Computed values

SrMgAg (P4/nmm) by DFT-HSE06 (remark: without LO-TO splitting) -> highest Γ-point phonon frequency 213 cm⁻¹
cubic AlLiCs2Cl6 (Fm-3m) by DFT-PBEsol (remark: doubtful) -> reciprocal of the direction-averaged inverse hole effective mass 1.349 m0
monoclinic Al6Ag (C2/m), in the CuAl6 lattice by DFT-PBEsol -> λe-ph 0.390, mean free path of electrons at 300 K 15.16 nm
MgNiP (P-6m2) by DFT-PBEsol -> compression modulus 106 GPa
orthorhombic CdBaF4 (Cmcm) by PET-MAD-S 1.6 (machine-learned potential) -> cell volume per atom 17.9 Å3/atom
trigonal ordered GeS0.5Se1.5 (P-3m1) by r2SCAN+rVV10 -> cell volume per atom 22.2 Å3/atom
tetragonal MoNb2 (I4/mmm) by PET-OMAD-S (machine-learned potential) -> cell volume per atom 16.7 Å3/atom
CaSbAsO6 (P312) by DFT-r2SCAN -> mass density 4.936 g/cm³, mean nearest-neighbour (NN) spacing 1.922 Å, unit cell dimension a 5.055 Å, c lattice constant 5.058 Å, average Ca-site bond length (6 nearest neighbors) 2.391 Å
SnGeSSe (R3m), at 1 GPa by DFT-r2SCAN -> unit cell dimension a 3.975 Å, c lattice constant 20.88 Å, mass density 5.272 g/cm³, mean nearest-neighbour (NN) spacing 2.680 Å, minimum first-shell distance around Ge 2.659 Å, maximum distance from Ge to its first-shell neighbors 2.995 Å
tetragonal Al2Fe3Ti (P4/mmm) by DFT-HSE06 -> DOS within ~0.2 eV of EF 0.160 states/eV per atom, spin polarization near the Fermi level -13.00 %, maximum atom-resolved spin moment 2.603 Bohr magnetons
tetragonal Ga3Y6Mg2Si (I4mm) by PET-OMAD-S (machine-learned potential) -> cell volume per atom 23.1 Å3/atom
ScCu4In (F-43m), +2.4% uniaxial strain along [001] by DFT-HSE06 -> calculated bandgap energy 0.00 eV